Computed values

Au3Ag4 (Immm) (+2.25% uniaxial strain along [100]) was studied in SevenNet-l3i5 (machine-learned potential), where its elastic strain energy equals 1.551 meV per atom and its σ_uniaxial (tensile > 0) equals 1.126 GPa.
Within DFT (PBEsol), Ni2AgCu5 (C2/m) (-1% biaxial strain parallel to (010)) (remark: doubtful) is found to have an elastic strain energy of 2.001 meV per atom.